Computed values

HSE06 with spin–orbit coupling predicts that the AlxGa1−xSb (x = 0.6875)/CdSe heterojunction on a (110) GaSb substrate (remark: this method failed a lab check: barrier for electrons) has a CBO (CdSe − Al0.6875Ga0.3125Sb) of -1.25 eV. HSE06 with spin–orbit coupling gives Zn0.1875Mg0.8125Se/Zn0.5Cd0.5Se on InP(001) a CBO (Zn0.5Cd0.5Se − Zn0.1875Mg0.8125Se) of -0.793 eV, a VBO (Zn0.1875Mg0.8125Se − Zn0.5Cd0.5Se) of -0.675 eV, a calculated E_g(Zn0.1875Mg0.8125Se) of 3.22 eV and a calculated E_g(Zn0.5Cd0.5Se) of 1.75 eV.